amorphous gallium-zinc oxide (1:1 Ga:Zn), Zn atom (bonded to 4 O at 1.91 to 2.08 Å) (the lower in coupling of 2 such), defect-free, quenched sample 8
functional: HSE06 on r²SCAN geometries
remark: such values missed their lab check; a learned potential made the glass
quadrupole coupling C_Q of ⁶⁷Zn: -21.8 MHz

the second intermediate in the aqueous cleavage of the Si-O bond of Si(OH)2F-OSi(OH)3 (a cluster model of SiO2) by water, 4 further explicit waters, in pure water, associative path; at this point: adduct
functional: B3LYP-D4/C-PCM
Si-O distance (bond to the leaving group): 1.656 Å

the reaction Ta(CH3)3Cl2* → Ta(CH3)2Cl2* + CH3* on Al-terminated Al3Ta(110) precovered with 7.2 CH3 per nm², 1.4 nm² cell
functional: harmonic transition-state theory on r²SCAN+rVV10//rev-vdW-DF2
remark: the same calculation in rev-vdW-DF2 missed its lab check on clean surfaces' barriers; the layer has a lower arrangement that the search missed; the barrier may be too high, as the path starts above the reactants' lowest state; the layer rearranges into a higher form than its reference, and a lower one may exist; a lower path may have been missed; only an estimate, as no saddle converged; may be too fast, as any rise to the separated fragments isn't counted; DFT didn't follow the whole path
log10 of the forward rate constant in s⁻¹ (200 °C): -2.7
log10 of the forward rate constant in s⁻¹ (300 °C): 0.0
log10 of the forward rate constant in s⁻¹ (400 °C): 1.9
log10 of the reaction probability per collision from the gas (300 °C, if the layer doesn't block it): -13.7

hexagonal zinc oxide (No. 186), wurtzite structure, in uniaxial strain normal to (10-10), lateral lattice held
functional: PBEsol
true tensile stress (at 1.2% tensile strain): 2.35 GPa
true tensile stress (at 3% tensile strain): 5.93 GPa
true tensile stress (at 6% tensile strain): 11.5 GPa
true tensile stress (at 9% tensile strain): 16.6 GPa
true tensile stress (at 12% tensile strain): 21.0 GPa
true tensile stress (at 15% tensile strain): 24.1 GPa

OH-terminated bixbyite In2O3(111) with a bridging OH density of 3.4 nm⁻², C atom (in C6H6N; bonded to H and 2 C; one of 5 alike) of the adsorbed product of the step OH* + aniline → NHPh* + H2O, coverage 0.56 per nm²
functional: HSE06 ΔSCF on r²SCAN+rVV10 geometries
remark: not checked against measurements; the product may have lower forms
core-level C 1s binding-energy shift (relative to C bonded to H and 2 C in gaseous aniline, C-C 1.39 to 1.40 Å): -1.32 eV

H/Si(100)-(2×1) at 1 ML coverage (one H on each dimerized Si), gain peak (mostly the Si-H stretch of SiH bonded to three Si) in the infrared difference spectrum (after less before, reacting groups only, field normal to the surface, 20 cm-1 line width) of the step Si-H* + Hf(NEtMe)4 → Si-Hf(NEtMe)3* + HNEtMe, 1.2 nm² cell
functional: r²SCAN+rVV10
remark: the product may have lower forms
harmonic wavenumber: 2133 cm-1

rutile GeO2 (P42/mnm) with H on 1.04% of the O sites (7.5×10²⁰ cm⁻³), periodic array of neutral dopants, at the undoped r2SCAN lattice, no spin-orbit coupling
functional: TASK on r²SCAN geometries
remark: the same calculation in HSE06 missed its lab check
rise of the absorption edge (undoped host with as many electrons in rigid bands): 0.992 eV
optical effective mass (undoped host with as many electrons in rigid bands): 0.427 m_e
unscreened plasma energy (undoped host with as many electrons in rigid bands): 1.55 eV

amorphous indium-zinc oxide (5:1 In:Zn), O atom (bonded to 2 In and 2 Zn; 3.55 Å from the defect) at an O vacancy holding two H (charge +2; as one H on metal and a hydroxyl; the missing O was bonded to 3 In; nearest metals In at 2.0 Å, In at 2.1 Å, In at 2.3 Å, Zn at 3.4 Å and In at 3.6 Å)
functional: r²SCAN
remark: such values missed their lab check; a learned potential made the glass
quadrupole coupling C_Q of ¹⁷O: 2.89 MHz
field-gradient asymmetry η: 0.38

bare AlN(10-10), F atom (bonded to C, and to Al of the surface) of intact adsorbed hexafluorobutadiene, coverage 1.08 per nm²
functional: HSE06 ΔSCF on r²SCAN+rVV10 geometries
remark: not checked against measurements; at best metastable, as a reacted form is lower
core-level F 1s binding-energy shift (relative to F bonded to C in gaseous C4F6, 1.35 Å from its heavy neighbour): -0.84 eV

aqueous oxidation of the Si-P bond of SiH2(OH)-PH2 (a cluster model of phosphorus-doped silicon) by H2O2 with HCl, 3 further explicit waters, etchant at 1 mol/L, its parts already together, multistep oxidation
functional: PBE0-D3(BJ)/SMD//B3LYP-D4
remark: this method missed its lab check; the change with temperature is unreliable
log10 of the Eyring rate per bond in s⁻¹ (80 °C, 1 mol/L of preassociated etchant): -0.7

TiAlN2 (I41/amd), Ga migration by the vacancy mechanism, an ordered alloy, on N's site, paired with a vacancy of N
functional: RPBE on r²SCAN geometries
remark: the same calculation in r2SCAN missed its lab check
activation energy of diffusion at a fixed vacancy concentration: 2.43 eV

the reaction Mo(CH2CHCH2)Cp(CO)2* → Mo(CH2CHCH2)(CO)2* + (Cp)* on Mo(321) precovered with 10.8 H per nm², 1.67 nm² cell
functional: harmonic transition-state theory on RPBE//rev-vdW-DF2
remark: an adsorbate's ring lies on the surface, and has nearly left its metal; the barrier may be too high, as the path starts above the reactants' lowest state; may be too fast, as any rise to the separated fragments isn't counted; the reactant is unbound in this method, so this means little
log10 of the forward rate constant in s⁻¹ (200 °C): 10.1
log10 of the forward rate constant in s⁻¹ (300 °C): 10.8
log10 of the forward rate constant in s⁻¹ (400 °C): 11.2

amorphous SiO2 with a surface OH density of 4.1 nm⁻², band of the twist of CH2 bonded to two C (mixed with the C-C stretch of CH2 bonded to C and N; rock of CH2 bonded to C and N; the lower in wavenumber of 2 such; one mode per cell) at the reacting site after the step O-H* + SiMe3(NC4H8) → O-SiMe2(NC4H8)* + CH4, 1.5 nm² cell
functional: rev-vdW-DF2
remark: such values missed their lab check in r2SCAN+rVV10; one small patch, and a learned potential made the glass; the product may have lower forms
harmonic wavenumber: 897 cm-1

amorphous indium-gallium oxide (1:5 In:Ga), O atom (bonded to 1 In and 2 Ga; 3.82 Å from the defect) at interstitial H (charge +1; as a hydroxyl; nearest metals Ga at 2.4 Å, Ga at 2.5 Å, Ga at 2.9 Å, In at 3.0 Å and Ga at 3.1 Å)
functional: r²SCAN
remark: not checked against measurements; a learned potential made the glass; includes a lasting rearrangement of the glass; without the cell's charged background, about 0.2 eV higher per unit of positive charge; with the core hole its sign may differ
initial-state O 1s binding-energy shift (relative to its element's mean in the defect-free film): -0.22 eV
initial-state O 1s binding-energy shift (relative to the same atom without the defect): 0.01 eV

3C-SiC (F-43m), Ni on Si's site, 3C polytype, charge 0, spin 1, about Cs symmetry, nucleus: C with 4 Si at 1.88 to 1.89 Å, 4.76 Å from the atom with the most spin, mean of 4 alike
functional: r²SCAN on HSE06 geometries
net spin on the atom (in its Voronoi cell): 0.024 electrons

amorphous indium-zinc oxide (1:5 In:Zn), O atom (bonded to 1 In and 2 Zn; 2.75 Å from the defect) at an O vacancy holding one H (charge +1; as H on metal; the missing O was bonded to 2 In and 2 Zn; nearest metals Zn at 2.0 Å, In at 2.2 Å, Zn at 2.3 Å, In at 2.4 Å and In at 2.8 Å)
functional: LAK on r²SCAN geometries
remark: such values missed their lab check; a learned potential made the glass
quadrupole coupling C_Q of ¹⁷O: 3.58 MHz

solution-phase (water) hydrolytic cleavage of Si-H in cluster Si(GeH3)3-H representing SiGe, under acid with H3O⁺, 3 further explicit waters, etchant at 1 mol/L, direct path with no adduct
functional: ωB97M-V/C-PCM//B3LYP-D4
remark: this method missed its lab check; the change with temperature is unreliable; probably too high, as the hydronium must stay beside the bond
log10 of the Eyring rate per bond in s⁻¹ (80 °C, 1 mol/L of etchant): -12.1
log10 of the Eyring rate per bond in s⁻¹ (160 °C, 1 mol/L of etchant): -9.2

reaction HfCl3(OAc)(g) → HfCl2(OAc)(g) + Cl(g)
functional: CCSD(T)//ωB97X-D3(BJ)
remark: not checked against measurements
bond dissociation energy at 0 K: 5.21 eV

zinc selenide, lithium-for-zinc substitution next to hydrogen in an interstitial position, charge 0, atom: Se with 1 H at 1.47 Å and 3 Zn at 2.52 Å, 1.5 Å from the defect
functional: PBEsol ΔSCF on r²SCAN geometries
remark: such values missed their lab check, which had only other elements
core-level Se 3d binding-energy shift (relative to the perfect crystal): 0.95 eV

amorphous In-Ga-Zn oxide (In:Ga:Zn = 1:3:6), Zn atom (bonded to 4 O at 1.93 to 2.01 Å), defect-free, quenched sample 5
functional: HSE06 on r²SCAN geometries
remark: such values missed their lab check; a learned potential made the glass
quadrupole coupling C_Q of ⁶⁷Zn: 13.5 MHz

CpHf(N(CH3)2)3 on Hf/N-terminated HfN(100)
functional: r²SCAN+rVV10//rev-vdW-DF2
remark: the same calculation in rev-vdW-DF2 missed its lab check on binding energies; some starts fell apart, so it may be short-lived
harmonic free energy of adsorption at 10 Pa (200 °C): -1.13 eV
harmonic free energy of adsorption at 10 Pa (300 °C): -0.75 eV
harmonic free energy of adsorption at 10 Pa (400 °C): -0.37 eV

S_Al at the CSL interface between NiAl(110) and wurtzite AlN(000-1) with N termination of the AlN, one solute atom per 0.93 nm², matched at 8:11 surface cells, rotated by 12.4°, AlN strained by 3.7% and -2.7%
functional: RPBE
remark: the same calculation in r2SCAN missed its lab check; an idealized interface, with no sites tried inside the AlN; a lower, rearranged form isn't counted; the conductor would break within itself first
Rice-Wang change in the work of separation per solute atom (negative if embrittling) (solute on the NiAl fracture surface): -1.09 eV

amorphous gallium-zinc oxide (2:1 Ga:Zn), O atom (bonded to 2 Ga and 1 Zn at 1.85 to 1.95 Å), defect-free, quenched sample 4
functional: r²SCAN
remark: such values missed their lab check; a learned potential made the glass
quadrupole coupling C_Q of ¹⁷O: 5.86 MHz
field-gradient asymmetry η: 0.54

amorphous In-Ga-Zn-O (In:Ga:Zn = 2:1:3), O atom (neighbours Ga at 1.87 Å (which has 4 O), In at 2.22 Å (5 O), In at 2.22 Å (5 O), In at 2.23 Å (6 O)), defect-free, quenched sample 3, 1 eV broadening, energy scale calibrated to ZnO's measured peak
functional: LAK with a full core hole on r²SCAN geometries
remark: not checked against measurements; a learned potential made the glass
peak cross-section of the O K-edge absorption (1st of 4 peaks): 0.95 Mb
peak cross-section of the O K-edge absorption (2nd of 4 peaks): 0.88 Mb
peak cross-section of the O K-edge absorption (3rd of 4 peaks): 0.67 Mb
peak cross-section of the O K-edge absorption (4th of 4 peaks): 0.36 Mb